formula	symmetry	system	functional	remark	result
PdSi	Pnma	free-standing 0.61 nm diameter [001] nanowire, 12 atoms per repeat, as Pd6Si6, 300 K, current along the wire, by projection on atomic spheres	r2SCAN	-	ballistic conductance projected onto the under-coordinated atoms, normalised to the total 97.0 %
tantalum monophosphide	I4$_1$md, No. 109	freestanding 0.57-nm-thick (001)-oriented thin film, thickness 4 atomic layers, dissimilar faces, Ta-terminated upper face covered with ordered Cl adatoms (areal density 9 nm⁻²), T = 300 K, current flow along the less resistive in-plane <100> axis, decomposed by projection onto atom-centered spheres	r2SCAN	-	fraction of the ballistic conductance carried by the adsorbed Cl atoms 4.0 %; G$_{layer}$/G$_{total}$ (ballistic, layer 1 from the top, Ta) 58.9 %; G$_{layer}$/G$_{total}$ (ballistic, layer 2 from the top, P) 2.6 %; G$_{layer}$/G$_{total}$ (ballistic, layer 3 from the top, Ta) 21.3 %; G$_{layer}$/G$_{total}$ (ballistic, layer 4 from the top, P) 13.1 %
osmium	P6$_3$/mmc, No. 194	freestanding 0.65-nm-thick (0001)-oriented thin film, thickness: 3 atomic layers, top-side adsorbate: ordered O at 7.7 atoms/nm², temperature: 300 K, transport direction: [11$\bar{2}$0], partitioning: atomic-sphere projection	r2SCAN	-	fraction of the ballistic conductance carried by the adsorbed O atoms 2.5 %; layer-resolved ballistic conductance fraction (layer 1 from the top) 30.0 %; layer-resolved ballistic conductance fraction (layer 2 from the top) 27.6 %; layer-resolved ballistic conductance fraction (layer 3 from the top) 40.0 %
Al$_3$Ir	P6$_3$/mmc, No. 194	freestanding 1.94-nm-thick (10$\bar{1}$0)-oriented thin film, conduction along [1$\bar{2}$10] at 300 K, decomposed by atomic-sphere projection, 16 layers of atoms, each face ending in aluminum	r2SCAN	partly reconstructed from the ideal cut	G$_{layer}$/G$_{total}$ (ballistic, layer 1 from the top, Al) 5.3 %; relative contribution of atomic layer 2 from the top (aluminum and iridium) to the ballistic conductance 12.0 %; relative contribution of atomic layer 3 from the top (aluminum and iridium) to the ballistic conductance 12.6 %; G$_{layer}$/G$_{total}$ (ballistic, layer 4 from the top, Al) 2.4 %; relative contribution of atomic layer 5 from the top (aluminum and iridium) to the ballistic conductance 6.5 %; relative contribution of atomic layer 6 from the top (aluminum and iridium) to the ballistic conductance 5.4 %
cobalt monosilicide	P2$_1$3, No. 198	freestanding 3.07-nm-thick (100)-oriented thin film, 56-atomic-layer slab, both surfaces Co/Si-terminated and cut 1.32 Å above the next Co/Si layer, T = 300 K, transport along the lower-conductance in-plane <100> direction, projected onto atomic spheres	r2SCAN	magnetic here, unlike the bulk, perhaps spuriously; functionals differ widely on its moments	G$_{layer}$/G$_{total}$ (ballistic, layer 37 from the top, Si) 0.1 %; G$_{layer}$/G$_{total}$ (ballistic, layer 38 from the top, Co) 2.2 %; G$_{layer}$/G$_{total}$ (ballistic, layer 39 from the top, Co) 2.7 %; G$_{layer}$/G$_{total}$ (ballistic, layer 40 from the top, Si) 0.1 %; G$_{layer}$/G$_{total}$ (ballistic, layer 41 from the top, Si) 0.2 %; G$_{layer}$/G$_{total}$ (ballistic, layer 42 from the top, Co) 3.2 %
Pd$_2$Al$_3$	P$\bar{3}$m1, No. 164	freestanding 0.84-nm-thick (11$\bar{2}$0)-oriented thin film, 4-layer slab at 300 K, current in the [0001] direction, from site projections within atomic spheres	r2SCAN	-	relative contribution of atomic layer 1 from the top (aluminum and palladium) to the ballistic conductance 26.6 %; relative contribution of atomic layer 2 from the top (aluminum and palladium) to the ballistic conductance 23.4 %
Cu$_2$Al$_3$	P$\bar{3}$m1, No. 164	free-standing [10$\bar{1}$0] nanowire (d = 0.99 nm), 38 atoms/cell, cell formula Al$_{22}$Cu$_{16}$, 300 K, I ∥ wire axis, site-projected within atomic spheres	r2SCAN	magnetic here, unlike the bulk, perhaps spuriously; another spin state competes	ballistic conductance projected onto the under-coordinated atoms, normalised to the total 74.0 %
zirconium trialuminide	I4/mmm, No. 139	free-standing [110] nanowire (d = 0.79 nm), D0_23, 16-atom axial repeat (Al$_{12}$Zr$_4$), T = 300 K, axial transport, atomic-sphere projection	r2SCAN	magnetic here, unlike the bulk, perhaps spuriously; another spin state competes	ballistic conductance projected onto the under-coordinated atoms, normalised to the total 97.0 %
cobalt metal	Fm$\bar{3}$m, No. 225	free-standing [110] nanowire (d = 0.99 nm), longitudinal transport at 300 K, 18 atoms per period, from projections onto atom-centered spheres	PBEsol	a lower magnetic state may have been missed	ballistic conductance projected onto the under-coordinated atoms, normalised to the total 70.0 %
titanium	P6$_3$/mmc, No. 194	freestanding 2.9-nm-thick (10$\bar{1}$1)-oriented thin film, thickness 26 atomic layers, titanium outermost on each face, cut 0.37 Å above the subsurface layer, 300 K, current flow in the [1$\bar{2}$10] direction, resolved by atomic-sphere projection	r2SCAN	magnetic here, unlike the bulk, perhaps spuriously; functionals differ widely on its moments	layer-resolved ballistic conductance fraction (layer 19 from the top) 4.0 %; layer-resolved ballistic conductance fraction (layer 20 from the top) 4.0 %; layer-resolved ballistic conductance fraction (layer 21 from the top) 3.9 %; layer-resolved ballistic conductance fraction (layer 22 from the top) 3.8 %; layer-resolved ballistic conductance fraction (layer 23 from the top) 3.1 %; layer-resolved ballistic conductance fraction (layer 24 from the top) 3.0 %
Pt2Al3	P-3m1	free-standing 1.18 nm diameter [2-1-10] nanowire, 29 atoms per repeat, as Al17Pt12, 300 K, current along the wire, by projection on atomic spheres	r2SCAN	partly reconstructed from the ideal cut	ballistic conductance projected onto the under-coordinated atoms, normalised to the total 79.0 %
tungsten silicide	I4/mmm, No. 139	freestanding 1.14-nm-thick (110)-oriented thin film, thickness: 5 atomic layers, top-side adsorbate: ordered F at 5.6 atoms/nm², temperature: 300 K, transport direction: [1$\bar{1}$$\bar{1}$], partitioning: atomic-sphere projection	r2SCAN	magnetic here, unlike the bulk, perhaps spuriously; functionals differ widely on its moments	fraction of the ballistic conductance carried by the adsorbed F atoms 5.2 %; relative contribution of atomic layer 1 from the top (tungsten and silicon) to the ballistic conductance 34.8 %; relative contribution of atomic layer 2 from the top (tungsten and silicon) to the ballistic conductance 10.4 %; relative contribution of atomic layer 3 from the top (tungsten and silicon) to the ballistic conductance 9.3 %; relative contribution of atomic layer 4 from the top (tungsten and silicon) to the ballistic conductance 10.3 %; relative contribution of atomic layer 5 from the top (tungsten and silicon) to the ballistic conductance 30.1 %
titanium trialuminide	I4/mmm, No. 139	freestanding 2.97-nm-thick (112)-oriented thin film, Al3Ti-type (D0₂₂), 13 atomic layers, at 300 K, current direction [11$\bar{1}$], atomic-sphere projection	r2SCAN	magnetic here, unlike the bulk, perhaps spuriously; functionals differ widely on its moments	relative contribution of atomic layer 13 from the top (aluminum and titanium) to the ballistic conductance 10.2 %
Ni$_2$Al$_3$	P$\bar{3}$m1, No. 164	freestanding 1.11-nm-thick (10$\bar{1}$0)-oriented thin film, conduction along [1$\bar{2}$10] at 300 K, decomposed by atomic-sphere projection, 10 layers of atoms, each face ending in aluminum	r2SCAN	-	G$_{layer}$/G$_{total}$ (ballistic, layer 1 from the top, Al) 2.0 %; relative contribution of atomic layer 2 from the top (aluminum and nickel) to the ballistic conductance 12.4 %; relative contribution of atomic layer 3 from the top (aluminum and nickel) to the ballistic conductance 15.6 %; G$_{layer}$/G$_{total}$ (ballistic, layer 4 from the top, Al) 1.3 %; relative contribution of atomic layer 5 from the top (aluminum and nickel) to the ballistic conductance 18.7 %
hafnium(III) nitride	Fm$\bar{3}$m, No. 225	freestanding 2.25-nm-thick (100)-oriented thin film, 10-layer slab at 300 K, current in the [011] direction, from site projections within atomic spheres	r2SCAN	-	relative contribution of atomic layer 1 from the top (hafnium and nitrogen) to the ballistic conductance 9.4 %; relative contribution of atomic layer 2 from the top (hafnium and nitrogen) to the ballistic conductance 11.2 %; relative contribution of atomic layer 3 from the top (hafnium and nitrogen) to the ballistic conductance 9.4 %; relative contribution of atomic layer 4 from the top (hafnium and nitrogen) to the ballistic conductance 10.2 %; relative contribution of atomic layer 5 from the top (hafnium and nitrogen) to the ballistic conductance 9.8 %
tantalum(IV) carbide	Fm$\bar{3}$m, No. 225	freestanding 0.47-nm-thick (110)-oriented thin film, 3-layer slab at 300 K, current in the [1$\bar{1}$0] direction, from site projections within atomic spheres	r2SCAN	magnetic here, unlike the bulk, perhaps spuriously	relative contribution of atomic layer 1 from the top (tantalum and carbon) to the ballistic conductance 42.7 %; relative contribution of atomic layer 2 from the top (tantalum and carbon) to the ballistic conductance 14.6 %
OsAl	Pm$\bar{3}$m, No. 221	freestanding 0.43-nm-thick (111)-oriented thin film, conduction along [10$\bar{1}$] at 300 K, decomposed by atomic-sphere projection, 5 layers of atoms, each face ending in aluminum	r2SCAN	magnetic here, unlike the bulk, perhaps spuriously; functionals differ widely on its moments	G$_{layer}$/G$_{total}$ (ballistic, layer 1 from the top, Al) 3.7 %; G$_{layer}$/G$_{total}$ (ballistic, layer 2 from the top, Os) 45.0 %; G$_{layer}$/G$_{total}$ (ballistic, layer 3 from the top, Al) 2.6 %